formula	system	functional	nearest nonbonded approach of adsorbate O to surface Cu [Å]	maximum adsorption-induced C–O bond length change [Å]	maximum adsorption-induced C–F bond length change [Å]
COF2 adsorbed on bare Cu(111)	coverage 1.14 per nm², intact	r²SCAN+rVV10	2.85	0.005	-0.003